* Ba5Pt2O9(11-20) surface in P321: r2SCAN meta-GGA E_surf 0.70 J m⁻²
* Sc3Fe7B2(11-20) surface in R-3m: r2SCAN meta-GGA E_surf 2.44 J m⁻²
* orthorhombic CaZrO3(100) surface: r2SCAN meta-GGA E_surf 1.38 J m⁻²
* MgAs2 in Pna21, (201) surface: r2SCAN meta-GGA E_surf 0.58 J m⁻²
* Cu2HgSe2S in Cmc21, (010) surface: r2SCAN meta-GGA E_surf 0.35 J m⁻²
* monoclinic Cu2SiS3(021) surface: r2SCAN meta-GGA (remark: may be polar) E_surf 0.53 J m⁻²
* In4GeSb2Te(101) surface in I-42m: DFT (PBEsol) E_surf 0.50 J m⁻²
* calcium ferrite-type CaAl2O4 in Pnma, (110) surface: r²SCAN+rVV10 E_surf 1.96 J m⁻²
* K2Ag2SnSe4(100) surface in P2/c: r²SCAN+rVV10 E_surf 0.35 J m⁻²
* Zr5ZnPb3 in P63/mcm, (0001) surface: r2SCAN meta-GGA E_surf 1.50 J m⁻²
* TaCu2 in P6/mmm, (11-20) surface: r2SCAN meta-GGA E_surf 2.47 J m⁻²
* TiNb2C2(10-1) surface in C2/m: r2SCAN meta-GGA E_surf 2.14 J m⁻²